According to r2SCAN+rVV10, Tl<sub>3</sub>At<sub>2</sub>Br [Immm, no. 71] has a mean Bader charge (Tl) of 0.57 e, a mean Bader charge (At) of -0.52 e and a mean Bader charge (Br) of -0.68 e.
According to r²SCAN, La2Ir3ZnAl4 [P-4m2] has a colour CIELAB (L*) of 78, a colour CIELAB (a*) of 1, a colour CIELAB (b*) of -3 and a colour CIELAB (C*) of 3.
According to HSE06, Cs<sub>5</sub>In(P<sub>2</sub>Se<sub>6</sub>)<sub>2</sub> [P4<sub>2</sub>/m, no. 84] has a calculated least direct gap of 2.10 eV and a calculated band gap with spin-orbit coupling of 2.09 eV.
At the HSE06 level, Na<sub>6</sub>CoSe<sub>4</sub> [P6<sub>3</sub>mc, no. 186] shows a calculated band gap of 2.83 eV.
At the r²SCAN level, Mg<sub>8</sub>In<sub>2</sub>Sn [C2/m, no. 12] shows a resistivity times mean free path along worst axis of 12.3 ×10⁻¹⁶ Ω m².
At the r²SCAN level, LiIrSn<sub>4</sub> [I4/mcm, no. 140] shows a states at the Fermi level per eV per atom of its element (Ir 5d) of 0.37, a states at the Fermi level per eV per atom of its element (Sn 5s) of 0.076 and a states at the Fermi level per eV per atom of its element (Sn 5p) of 0.12.
At the r2SCAN+rVV10 level, gadolinium iridium chloride (Gd6IrCl11) [C2/m] shows a sizes of spin moments (with spin-orbit coupling, Gd) of 6.97 μB.
At the r²SCAN level, La2Rh3AuGe4 [P-4m2] shows a mean Bader basin volume (La) of 21.1 Å³, a mean Bader basin volume (Rh) of 20.2 Å³, a mean Bader basin volume (Au) of 22.1 Å³ and a mean Bader basin volume (Ge) of 16.8 Å³.